Computed values

| Formula | Symmetry | Case | Functional | Result |
|---|---|---|---|---|
| Li2Ce | Fd-3m | - | DFT (PBEsol) | mass density 3.821 g/cm^3; mean nearest-neighbour distance 3.036 Å; unit-cell parameter a 8.120 Å; average distance from the Ce site to its 16 nearest neighbors 3.404 Å |
| PSc3Te7 | R3m, rhombohedral | external pressure of 4 GPa | DFT (PBE) | mass density 5.536 g/cm^3; mean nearest-neighbour distance 2.710 Å; average Te-site bond length (first coordination sphere) 2.764 Å |
| MgCdGa4O8 | F-43m | +1% biaxial strain in the (001) plane | DFT (PBE) | mass density 5.609 g/cm^3; mean nearest-neighbour distance 2.029 Å; d_min(Mg–first shell) 2.044 Å; maximum distance from Mg to its first-shell neighbors 2.044 Å; out-of-plane strain normal to (001) -1.314 % |
| NiPd | R-3m, rhombohedral | - | DFT (PBEsol) | mass density 10.79 g/cm^3; mean nearest-neighbour distance 2.587 Å; unit-cell parameter a 2.653 Å; unit cell dimension c 12.51 Å; average distance from the Pd site to its 12 nearest neighbors 2.620 Å |